Calculated properties

Mg2Pd4InSn (R-3m) / r2SCAN / states at the Fermi level 0.32 per eV per atom
ferroelectric lithium niobate (#161) / r2SCAN + spin-orbit coupling / valence spin splitting 2 meV / conduction spin splitting 57 meV
neodymium oxyhydride (NdHO) (#129) / r2SCAN / bulk over shear modulus 1.85 / longitudinal sound speed 5.62 km/s / transverse sound speed 3.15 km/s / mean sound speed 3.50 km/s / Debye temperature 428 K / minimum lattice thermal conductivity 1.1 W/(m K)
Pt2ScZr3 (#26) / r2SCAN / interband ε2 (3 eV) 14 / interband ε2 (5 eV) 13
Zn4Te3Se (P-43m) / HSE06 / calculated least direct gap 2.09 eV / calculated band gap with spin-orbit coupling 1.81 eV / calculated least direct gap with spin-orbit coupling 1.81 eV
Br4Rb3Tl (#139) / r2SCAN+rVV10 / electron mass (in the ab plane) 0.44 m_e / electron mass (along c) 4.0 m_e
ordered CaHf0.5Zr0.5As2 (#10) / r2SCAN / field gradient Vzz (Hf) -4.75 ×10²¹ V/m² / field gradient's asymmetry (Hf) 0.07 / quadrupole coupling size (Hf) 387 MHz / highest NQR line (Hf) 82.9 MHz / field gradient Vzz (Zr) -2.03 ×10²¹ V/m² / field gradient's asymmetry (Zr) 0.04
C8H6Cd2I4N4 (P21/c) / r2SCAN+rVV10 / hole density of states mass 8.5 m_e / effective density of valence states at 300 K 6.2e+20 per cm³ / distance to the next valence band 0.00 eV
CoNi2Ir (I-4m2) / r2SCAN / log moment slope with log volume 0.88 / hydrostatic bulk modulus 238 GPa
Ca2NiO6Pt (#12) / r2SCAN+U / elastic constant (C46) -9.4 GPa
Li2BeSiO4 (C2221) / r2SCAN / nearest neighbours (Be–O) 1.63 Å / nearest neighbours (Si–O) 1.63 Å / nearest neighbours (Li–O) 1.92 Å
yttrium dititanate (Y2Ti2O7) (#4) / r2SCAN / mean Bader basin volume (Y) 12.1 Å³ / mean Bader basin volume (Ti) 6.9 Å³ / mean Bader basin volume (O) 12.9 Å³